Q: What does transition-state theory on rev-vdW-DF2//r²SCAN+rVV10 give for the reaction [C5H12O2Si]H* + RuO4 → [C5H12O2Si]ORuO2(OH)* at a full inhibitor layer of trimethoxy(propyl)silane (bound by Si(nPr)(OMe)3 + H* → SiC5H13O2* + CH4O; 2.8 per nm²) on amorphous SiO2 with 4.1×10¹⁴ OH/cm² (lateral cell area 1.45 nm², under 10 Pa of gas) (remark: not checked against measurements; an unconfirmed saddle; one patch of a glass that a learned potential made; the slab has a lower form; with estimated vibrations)?
A: The Arrhenius activation energy of the reaction from the adsorbed state (250 °C) is 0.73 eV, the log10 of the rate constant of the reaction from the adsorbed state in s⁻¹ (250 °C) is 5.6, the log10 of the reverse rate constant in s⁻¹ (250 °C) is 1.1 and the log10 of the forward rate per site in s⁻¹, ignoring the reverse reaction (250 °C) is -3.7.

Q: What does transition-state theory on HSE06-D3(BJ)//r²SCAN+rVV10 give for the reaction NH2* + OctSH → C8H17S* + NH3 (OctSH = 1-octanethiol) on non-crystalline Si3N4 with 4.3 surface NH2 and 4.3 surface NH per square nanometer (lateral cell area 2.33 nm², under 10 Pa of gas) (remark: r2SCAN+rVV10 missed its lab check on sticking probabilities; its edge-sharing tetrahedra may be unusually reactive; one patch of a glass that a learned potential made; the slab has a lower form)?
A: The Arrhenius activation energy of the reaction from the adsorbed state (250 °C) is 1.16 eV, the log10 of the rate constant of the reaction from the adsorbed state in s⁻¹ (250 °C) is 0.7, the log10 of the reverse rate constant in s⁻¹ (250 °C) is 0.7 and the log10 of the reaction probability per collision (250 °C) is -8.0.

Q: What does transition-state theory on r²SCAN+rVV10 give for the reaction C2H3O2* + H2O → AcOH + OH* at a full inhibitor layer of acetic acid (bound by AcOH → C2H3O2* + ½ H2; 7.6 per nm²) on bare Ru(0001) (1.57 nm² cell, gas at 10 Pa) (remark: this method missed its lab check on layers' densities and losses; includes a rearrangement of the surface)?
A: The Arrhenius activation energy of the reaction from the adsorbed state (250 °C) is 1.24 eV, the log10 of the prefactor of the reaction from the adsorbed state in s⁻¹ (250 °C) is 13.7 and the log10 of the rate constant of the reaction from the adsorbed state in s⁻¹ (250 °C) is 1.8.